HSE06 on r2SCAN geometries gives an O atom (bonded to 2 In, 1 Ga and 1 Zn; 3.13 Å from the defect) at an O vacancy holding one H (charge +1; as H on metal; the missing O was bonded to 2 In and 1 Zn; nearest metals In at 2.0 Å, In at 2.2 Å, Zn at 2.6 Å, Ga at 3.4 Å and Ga at 3.6 Å) in amorphous InGaZnO4 (remark: such values missed their lab check; a learned potential made the glass; includes a lasting rearrangement of the glass; the sign means little, as η is near 1) an oxygen-17 quadrupolar coupling C_Q of 3.32 MHz.